Simulation summary

La2O3 in P6/mmm (started as P321) was studied in DFT-PBE, where its εs equals 22.6. As measured, La2O3 (P-3m1) has a static permittivity of 30 (approximate).

ordered AlP0.5As0.5 in P3m1 (on the lattice of Ga2PAs) was studied in DFT-PBE, where its εs equals 11.1.

Sc2InN3 in P-3m1 was studied in DFT-PBE, where its εs equals 50.0.

Within DFT-PBEsol, ordered Sn0.5Si0.5C in P-4m2 (-0.5% biaxial strain in the (100) plane) is found to have an εs of 12.3.